DFT results

## HNEt2 adsorbed on bare Mo(110), molecular adsorption, coverage 0.89 nm⁻²
rev-vdW-DF2 results
minimum N-Mo distance between adsorbate N and surface Mo: 2.34 Å

## titanium monoaluminide (TiAl) (P4/mmm), C interstitial (C_{i}), C at the most stable site, with 2 Al and 4 Ti neighbors, relative to diamond
RPBE on rescaled r2SCAN geometries results
remark: not checked against measurements; run without spin, though r2SCAN would give the crystal moments
energy of solution ΔE_sol (ZPE not included): -0.67 eV